First-principles data

[r2SCAN+rVV10] amorphous Si3N4 with 4.3 × 10¹⁴ F/cm² and 4.3 × 10¹⁴ NH/cm², etch step (*N)2(*NH)SiF + HF(g) + H2O(g) → (*N)(*NH)SiF2 + *NH + H2O(g) (HF breaking the Si-N back bond (to *N), with H2O as the proton's relay), Si site with initial bond lengths Si-F 1.59 Å and Si-N 1.69, 1.80, 1.84 Å, breaking the 1.80 Å bond, 1.16 nm² cell (remark: one patch of a glass that a learned potential made; one site of one small amorphous model; the surface is metastable, as it has a lower form): HOMO level of the slab before the etch step (E_vac = 0) = -6.24 eV, E_LUMO − E_vac of the slab before reaction = -2.20 eV, change in outward dipole moment per cell from the initial surface to the transition state = 0.40 e Å, Hirshfeld charge at the saddle point on the N atom taking part in the reaction = -0.30 e
[r2SCAN+rVV10] α-cristobalite SiO2(101) with 4.9 single silanols per nm², reaction O-InEt2* + NH3 → O-InEt(NH2)* + C2H6 (co-reactant's ligand exchange; following O-H* + InEt3 → O-InEt2* + C2H6; the grafted In is bonded to one O and one OH of the surface), 1.63 nm² cell: E_HOMO (slab, vs. vacuum, before reaction) = -5.93 eV, vacuum-referenced LUMO level of the slab prior to the reaction = -1.36 eV, change in outward dipole moment per cell from the initial surface to the transition state = 0.53 e Å